Simulation summary

At the r2SCAN + spin-orbit coupling level, p-type carriers in CsBiO$_{2}$ (#15) shows a Seebeck coefficient at 900 K and a carrier concentration of 1e+18 cm⁻³ of 794 μV/K, a Seebeck coefficient at 900 K and a carrier concentration of 1e+19 cm⁻³ of 596 μV/K, a Seebeck coefficient at 900 K and a carrier concentration of 1e+20 cm⁻³ of 397 μV/K and a Seebeck coefficient at 900 K and a carrier concentration of 1e+21 cm⁻³ of 197 μV/K. At the HSE06 + spin-orbit coupling level, holes in NaSH (P21/m) shows a Seebeck coefficient at 900 K and a carrier concentration of 1e+18 cm⁻³ of 818 μV/K, a Seebeck coefficient at 900 K and a carrier concentration of 1e+19 cm⁻³ of 620 μV/K, a Seebeck coefficient at 900 K and a carrier concentration of 1e+20 cm⁻³ of 422 μV/K and a Seebeck coefficient at 900 K and a carrier concentration of 1e+21 cm⁻³ of 227 μV/K. According to r2SCAN + spin-orbit coupling, negative charge carriers (e⁻) in SrCu$_{2}$O$_{4}$ (#88) (remark: The undoped crystal's own electrons and holes change the coefficient by 10 μV/K or more up to 10¹⁸ per cm³ at 600 K and up to 10¹⁹ at 900 K, and the second set's often at heavier doping and lower temperature too. Those values hang on the gap, and on giving electrons and holes the same relaxation time. r2SCAN usually makes a gap too narrow. HSE06 gives these bands a gap of 2.30 eV; The electrons are so heavy that they may hop rather than move in bands, which the calculation assumes) has a Seebeck coefficient at 900 K and a carrier concentration of 1e+18 cm⁻³ of -192 μV/K, a Seebeck coefficient at 900 K and a carrier concentration of 1e+19 cm⁻³ of -451 μV/K, a Seebeck coefficient at 900 K and a carrier concentration of 1e+20 cm⁻³ of -416 μV/K and a Seebeck coefficient at 900 K and a carrier concentration of 1e+21 cm⁻³ of -223 μV/K. At the HSE06 + spin-orbit coupling level, electrons in IrSbSe4 (C2/m) shows a Seebeck coefficient at 900 K and a carrier concentration of 1e+18 cm⁻³ of -318 μV/K, a Seebeck coefficient at 900 K and a carrier concentration of 1e+19 cm⁻³ of -560 μV/K, a Seebeck coefficient at 900 K and a carrier concentration of 1e+20 cm⁻³ of -372 μV/K and a Seebeck coefficient at 900 K and a carrier concentration of 1e+21 cm⁻³ of -179 μV/K. According to HSE06 + spin-orbit coupling, holes in In5As3S3 (Pmm2) has a Seebeck coefficient at 900 K and a carrier concentration of 1e+18 cm⁻³ of 534 μV/K, a Seebeck coefficient at 900 K and a carrier concentration of 1e+19 cm⁻³ of 341 μV/K, a Seebeck coefficient at 900 K and a carrier concentration of 1e+20 cm⁻³ of 149 μV/K and a Seebeck coefficient at 900 K and a carrier concentration of 1e+21 cm⁻³ of 53 μV/K. At the r2SCAN + spin-orbit coupling level, negative charge carriers (e⁻) in InSnSbSe (#160) (remark: The undoped crystal's own electrons and holes change the coefficient by 10 μV/K or more up to 10²⁰ per cm³ at 300 K, up to 10²⁰ at 600 K and up to 10²⁰ at 900 K, and the second set's often at heavier doping and lower temperature too. Those values, of which some even have their sign reversed, hang on the overlap, and on giving electrons and holes the same relaxation time. r2SCAN can close a real gap. HSE06 gives these bands no gap) shows a Seebeck coefficient at 900 K and a carrier concentration of 1e+18 cm⁻³ of 23 μV/K, a Seebeck coefficient at 900 K and a carrier concentration of 1e+19 cm⁻³ of 20 μV/K and a Seebeck coefficient at 900 K and a carrier concentration of 1e+20 cm⁻³ of -14 μV/K. According to r2SCAN + spin-orbit coupling, electrons in HgSnS (Cmcm) (remark: The undoped crystal's own electrons and holes change the coefficient by 10 μV/K or more up to 10²⁰ per cm³ at 300 K, up to 10²¹ at 600 K and up to 10²¹ at 900 K, and the second set's often at heavier doping and lower temperature too. Those values hang on the overlap, and on giving electrons and holes the same relaxation time. r2SCAN can close a real gap. HSE06 gives these bands no gap) has a Seebeck coefficient at 900 K and a carrier concentration of 1e+18 cm⁻³ of -12 μV/K, a Seebeck coefficient at 900 K and a carrier concentration of 1e+19 cm⁻³ of -13 μV/K, a Seebeck coefficient at 900 K and a carrier concentration of 1e+20 cm⁻³ of -22 μV/K and a Seebeck coefficient at 900 K and a carrier concentration of 1e+21 cm⁻³ of -38 μV/K. According to r2SCAN + spin-orbit coupling, negative charge carriers (e⁻) in HP-bismuth oxide has a Seebeck coefficient at 900 K and a carrier concentration of 1e+18 cm⁻³ of -526 μV/K, a Seebeck coefficient at 900 K and a carrier concentration of 1e+19 cm⁻³ of -331 μV/K, a Seebeck coefficient at 900 K and a carrier concentration of 1e+20 cm⁻³ of -163 μV/K and a Seebeck coefficient at 900 K and a carrier concentration of 1e+21 cm⁻³ of -87 μV/K. At the r2SCAN + spin-orbit coupling level, p-type carriers in cesium tetrafluoroberyllate (Cs$_{2}$BeF$_{4}$) (#62) (remark: The holes are so heavy that they may hop rather than move in bands, which the calculation assumes) shows a Seebeck coefficient at 900 K and a carrier concentration of 1e+18 cm⁻³ of 879 μV/K, a Seebeck coefficient at 900 K and a carrier concentration of 1e+19 cm⁻³ of 681 μV/K, a Seebeck coefficient at 900 K and a carrier concentration of 1e+20 cm⁻³ of 482 μV/K and a Seebeck coefficient at 900 K and a carrier concentration of 1e+21 cm⁻³ of 284 μV/K. According to HSE06 + spin-orbit coupling, p-type carriers in Cs$_{2}$Li$_{2}$GeO$_{4}$ (#2) (remark: The holes are so heavy that they may hop rather than move in bands, which the calculation assumes) has a Seebeck coefficient at 900 K and a carrier concentration of 1e+18 cm⁻³ of 818 μV/K, a Seebeck coefficient at 900 K and a carrier concentration of 1e+19 cm⁻³ of 619 μV/K, a Seebeck coefficient at 900 K and a carrier concentration of 1e+20 cm⁻³ of 421 μV/K and a Seebeck coefficient at 900 K and a carrier concentration of 1e+21 cm⁻³ of 224 μV/K. According to r2SCAN + spin-orbit coupling, p-type carriers in La$_{2}$GaN$_{3}$ (#15) has a Seebeck coefficient at 900 K and a carrier concentration of 1e+18 cm⁻³ of 766 μV/K, a Seebeck coefficient at 900 K and a carrier concentration of 1e+19 cm⁻³ of 568 μV/K, a Seebeck coefficient at 900 K and a carrier concentration of 1e+20 cm⁻³ of 371 μV/K and a Seebeck coefficient at 900 K and a carrier concentration of 1e+21 cm⁻³ of 182 μV/K. According to r2SCAN + spin-orbit coupling, electrons in α-Y2Si2O7 (P-1) has a Seebeck coefficient at 900 K and a carrier concentration of 1e+18 cm⁻³ of -614 μV/K, a Seebeck coefficient at 900 K and a carrier concentration of 1e+19 cm⁻³ of -417 μV/K, a Seebeck coefficient at 900 K and a carrier concentration of 1e+20 cm⁻³ of -228 μV/K and a Seebeck coefficient at 900 K and a carrier concentration of 1e+21 cm⁻³ of -83 μV/K. According to r2SCAN + spin-orbit coupling, electrons in K2Li(NH2)3 (P42/m) has a Seebeck coefficient at 900 K and a carrier concentration of 1e+18 cm⁻³ of -556 μV/K, a Seebeck coefficient at 900 K and a carrier concentration of 1e+19 cm⁻³ of -359 μV/K and a Seebeck coefficient at 900 K and a carrier concentration of 1e+20 cm⁻³ of -174 μV/K. According to HSE06 + spin-orbit coupling, holes in Mg3BiN (Pm-3m) has a Seebeck coefficient at 900 K and a carrier concentration of 1e+18 cm⁻³ of 435 μV/K, a Seebeck coefficient at 900 K and a carrier concentration of 1e+19 cm⁻³ of 342 μV/K, a Seebeck coefficient at 900 K and a carrier concentration of 1e+20 cm⁻³ of 166 μV/K and a Seebeck coefficient at 900 K and a carrier concentration of 1e+21 cm⁻³ of 80 μV/K. According to HSE06 + spin-orbit coupling, negative charge carriers (e⁻) in MnAlSi (#107) has a Seebeck coefficient at 900 K and a carrier concentration of 1e+18 cm⁻³ of -793 μV/K, a Seebeck coefficient at 900 K and a carrier concentration of 1e+19 cm⁻³ of -595 μV/K, a Seebeck coefficient at 900 K and a carrier concentration of 1e+20 cm⁻³ of -398 μV/K and a Seebeck coefficient at 900 K and a carrier concentration of 1e+21 cm⁻³ of -211 μV/K. At the HSE06 + spin-orbit coupling level, holes in Y3ScS6 (P21/m) shows a Seebeck coefficient at 900 K and a carrier concentration of 1e+18 cm⁻³ of 613 μV/K, a Seebeck coefficient at 900 K and a carrier concentration of 1e+19 cm⁻³ of 414 μV/K, a Seebeck coefficient at 900 K and a carrier concentration of 1e+20 cm⁻³ of 219 μV/K and a Seebeck coefficient at 900 K and a carrier concentration of 1e+21 cm⁻³ of 59 μV/K. At the HSE06 + spin-orbit coupling level, negative charge carriers (e⁻) in AgBiZnO$_{4}$ (#74) shows a Seebeck coefficient at 900 K and a carrier concentration of 1e+18 cm⁻³ of -188 μV/K, a Seebeck coefficient at 900 K and a carrier concentration of 1e+19 cm⁻³ of -184 μV/K and a Seebeck coefficient at 900 K and a carrier concentration of 1e+20 cm⁻³ of -117 μV/K. According to HSE06 + spin-orbit coupling, negative charge carriers (e⁻) in MgCuAs (#129) has a Seebeck coefficient at 900 K and a carrier concentration of 1e+18 cm⁻³ of 68 μV/K, a Seebeck coefficient at 900 K and a carrier concentration of 1e+19 cm⁻³ of 14 μV/K, a Seebeck coefficient at 900 K and a carrier concentration of 1e+20 cm⁻³ of -174 μV/K and a Seebeck coefficient at 900 K and a carrier concentration of 1e+21 cm⁻³ of -82 μV/K. According to r2SCAN + spin-orbit coupling, p-type carriers in magnesium metavanadate (MgV$_{2}$O$_{6}$) (#15) has a Seebeck coefficient at 900 K and a carrier concentration of 1e+18 cm⁻³ of 818 μV/K, a Seebeck coefficient at 900 K and a carrier concentration of 1e+19 cm⁻³ of 619 μV/K, a Seebeck coefficient at 900 K and a carrier concentration of 1e+20 cm⁻³ of 422 μV/K and a Seebeck coefficient at 900 K and a carrier concentration of 1e+21 cm⁻³ of 228 μV/K. At the r2SCAN + spin-orbit coupling level, p-type carriers in cation-ordered rock-salt lithium orthoniobate (remark: The holes are so heavy that they may hop rather than move in bands, which the calculation assumes) shows a Seebeck coefficient at 900 K and a carrier concentration of 1e+18 cm⁻³ of 931 μV/K, a Seebeck coefficient at 900 K and a carrier concentration of 1e+19 cm⁻³ of 733 μV/K, a Seebeck coefficient at 900 K and a carrier concentration of 1e+20 cm⁻³ of 534 μV/K and a Seebeck coefficient at 900 K and a carrier concentration of 1e+21 cm⁻³ of 336 μV/K. According to HSE06 + spin-orbit coupling, electrons in Ba3SiS5 (I4/mcm) has a Seebeck coefficient at 900 K and a carrier concentration of 1e+18 cm⁻³ of -696 μV/K, a Seebeck coefficient at 900 K and a carrier concentration of 1e+19 cm⁻³ of -498 μV/K, a Seebeck coefficient at 900 K and a carrier concentration of 1e+20 cm⁻³ of -303 μV/K and a Seebeck coefficient at 900 K and a carrier concentration of 1e+21 cm⁻³ of -124 μV/K. According to r2SCAN + spin-orbit coupling, negative charge carriers (e⁻) in La$_{2}$NSeF (#12) has a Seebeck coefficient at 900 K and a carrier concentration of 1e+18 cm⁻³ of -716 μV/K, a Seebeck coefficient at 900 K and a carrier concentration of 1e+19 cm⁻³ of -518 μV/K, a Seebeck coefficient at 900 K and a carrier concentration of 1e+20 cm⁻³ of -322 μV/K and a Seebeck coefficient at 900 K and a carrier concentration of 1e+21 cm⁻³ of -139 μV/K. According to r2SCAN + spin-orbit coupling, holes in In2TeS2 (I41md) has a Seebeck coefficient at 900 K and a carrier concentration of 1e+18 cm⁻³ of 787 μV/K, a Seebeck coefficient at 900 K and a carrier concentration of 1e+19 cm⁻³ of 588 μV/K, a Seebeck coefficient at 900 K and a carrier concentration of 1e+20 cm⁻³ of 390 μV/K and a Seebeck coefficient at 900 K and a carrier concentration of 1e+21 cm⁻³ of 195 μV/K. According to r2SCAN + spin-orbit coupling, negative charge carriers (e⁻) in RhSbS (#198) (remark: The undoped crystal's own electrons and holes change the coefficient by 10 μV/K or more up to 10¹⁹ per cm³ at 900 K, and the second set's often at heavier doping and lower temperature too. Those values hang on the gap, and on giving electrons and holes the same relaxation time. r2SCAN usually makes a gap too narrow. HSE06 gives these bands a gap of 1.43 eV) has a Seebeck coefficient at 900 K and a carrier concentration of 1e+18 cm⁻³ of -57 μV/K, a Seebeck coefficient at 900 K and a carrier concentration of 1e+19 cm⁻³ of -594 μV/K, a Seebeck coefficient at 900 K and a carrier concentration of 1e+20 cm⁻³ of -427 μV/K and a Seebeck coefficient at 900 K and a carrier concentration of 1e+21 cm⁻³ of -229 μV/K.